Compound, Symmetry, System, Functional, Remark, Result
amorphous SiO2 with 4.1 OH per nm², -, "reaction O-[C5H15N2Si]* + MoO2Cl2 → O-MoOCl2(O[C5H15N2Si])* at a full inhibitor layer of tris(dimethylamino)(methyl)silane (bound by SiMe(NMe2)3 + H* → SiC5H15N2* + C2H7N; 1.4 per nm²), less one molecule per cell,, 1.45 nm² cell", r2SCAN+rVV10, one patch of a glass that a learned potential made; the slab has a lower form, Bader charge of the reacting Si atom at the transition state 3.14 e; Bader charge of the reacting Mo atom at the transition state 2.53 e
ZnGaInO4, P2/m, "complex of a Zn antisite on the Ga site and a Zn antisite on the Ga site (Zn_Ga–Zn_Ga), Ga and Zn ordered in rows, charge +1, spin 3/2, about Cs symmetry, nucleus: In with 6 O at 2.15 to 2.23 Å, 6.59 Å from the atom with the most spin", DD-PBE0 on HSE06 geometries, -, quadrupole coupling eQVzz/h of ¹¹⁵In 181 MHz; net spin on the atom (in its Voronoi cell) -0.001 electrons
the gas-phase dissociation AlMe2(iPr) → AlMe(iPr) + CH3, -, -, CCSD(T)//ωB97X-D3(BJ), not checked against measurements, bond dissociation energy at 0 K 3.52 eV
SiH3 + O channel of gas-phase SiH3O dissociation, -, parent molecule: siloxy radical, PBE0-D3(BJ)//ωB97X-D3(BJ), not checked against measurements, bond dissociation energy at 0 K 4.48 eV
WBr5* + SiI3* → WBr4* + SiBrI3* step on the (112) surface of tetragonal WSi2 with Si termination, -, -, optB88-vdW//rev-vdW-DF2, "the same calculation in rev-vdW-DF2 missed its lab check; only an estimate, as no saddle converged", activation barrier from the separately adsorbed reactants 0.85 eV
MoF5* + B* → MoF4* + BF* on Mo(110) (23.2 B/nm² precoverage), -, cell cross-section 1.12 nm^2, RPBE//rev-vdW-DF2, this method puts whole depositions too far uphill; a ligand has nearly left the adsorbed molecule; an adsorbed state may be short-lived, reaction energy (each species adsorbed separately) -1.41 eV
baddeleyite-type HfO2, -, "complex of an O-site vacancy and an Y-for-Hf substitution (V_O–Y_Hf), charge 0, spin 1/2, on the O site with 3 Hf at a mean 2.08 Å, about C1 symmetry, nucleus: Y with 6 O at 2.14 to 2.29 Å, part of the defect, 4.03 Å from the atom with the most spin", r2SCAN on HSE06 geometries, hardly checked against measurements for such a metal; the isotropic part lacks core polarization, isotropic ⁸⁹Y hyperfine coupling a -46.0 MHz; axial ⁸⁹Y hyperfine coupling b (A∥ = a + 2b) -5.12 MHz
the gas-phase dissociative electron attachment e⁻ + Ge(OMe)3 → Ge(OMe)2 + OCH3⁻, -, -, r2SCAN-D4//ωB97X-D3(BJ), not checked against measurements, thermochemical threshold energy at 0 K 0.12 eV
α-Al2O3, R-3c, "N-for-O substitution (N_O), charge 0, spin 1/2, about C2 symmetry, nucleus: O with 4 Al at 1.86 to 1.97 Å, 2.87 Å from the atom with the most spin, mean of 2 alike", DFT-HSE06, -, net p spin on the atom (in its PAW sphere) 0.010 electrons
Pca2_1 Hf0.5Zr0.5O2 (101) slab in vacuum (8 cation layers), -, "polarization along c, alternating Hf and Zr planes, 1 O per 37 Å² cell on each surface replaced by 2 F each", HSE06 on r2SCAN+rVV10 geometries, this method missed its lab check; it may have no barrier to the lower form; only metastable; the k-mesh can miss a band edge, "ionisation energy (from the bulk band edge, polarization's positive face) 8.24 eV; ionisation energy (from the bulk band edge, polarization's negative face) 10.23 eV"
an isolated pair of neutral K and Ba atoms, -, "lowest electronic state found, positive if the Ba end is positive", scalar-relativistic r2SCAN, -, dipole moment (1.2 Å apart) 1.70 D; dipole moment (1.3 Å apart) -0.84 D; dipole moment (1.4 Å apart) 0.07 D; dipole moment (1.5 Å apart) -0.39 D; dipole moment (1.6 Å apart) 0.28 D; dipole moment (1.8 Å apart) 0.70 D
Al, Fm-3m, "Ni_Al at the ISF on the (111) plane, with respect to the same site in the bulk", PBEsol on rescaled r2SCAN geometries (VASP), not checked against measurements, "site energy (1.2 Å from the fault's middle, in hexagonal stacking) 0.073 eV; site energy (3.5 Å from the fault's middle, in cubic stacking) 0.074 eV; site energy (5.8 Å from the fault's middle, in cubic stacking) -0.044 eV"
H-covered diamond(001)-2×1, -, "neutral P atom on C's site, periodic surface cell, 1.01 nm²", r2SCAN+rVV10, a carrier lies partly on the slab's underside; includes a rearrangement of the surface, "Bader charge of the P atom (in the top atomic layer) 1.61 e; Bader charge of the P atom (in the top atomic layer, without that site's H) 1.36 e"
pristine TiN(100), -, "reaction [C4H9S]* + MoF6 → F* + [C4H9S]MoF5 at a full inhibitor layer of butanethiol (bound by BuSH → C4H9S* + ½ H2; 5.6 per nm²), less one molecule per cell,, simulation cell cross-section 1.78 nm²", optB88-vdW//r2SCAN+rVV10, "not checked against measurements; from a constrained structure, not a true saddle; the products lie above the transition state; the reference layer relaxed to a lower form; the top may be a constrained point on the way into the layer", transition-state energy (relative to the separated reactants) -0.96 eV
AlNi, Pm-3m, "ledge along [011] on the (100) surface terminated by the Al layer, unreconstructed, one layer high, from the vicinal (2 -1 1) surface with terraces 4.0 Å wide, third lowest-energy edge termination in PBEsol at midway chemical potentials, whose least coordinated atom is Al with 4 neighbours, with 1 more Al atom per period than the crystal and its terraces would have", DFT-PBEsol, the same calculation in r2SCAN+rVV10 missed its lab check, "step formation energy per period (chemical potentials midway between the pure elements' limits) 1394 meV; step formation energy per length (chemical potentials midway between the pure elements' limits) 344.3 meV/Å; step formation energy per period (Ni-rich, at pure Ni's chemical potential) 2073 meV; step formation energy per period (Al-rich, at pure Al's chemical potential) 715 meV"
dissociation of adsorbed SiI3 into SiI2* and I* on Si-terminated NbSi2(10-12), -, -, rev-vdW-DF2, not checked against measurements; the surface itself rearranges, reaction energy (each species adsorbed separately) -0.62 eV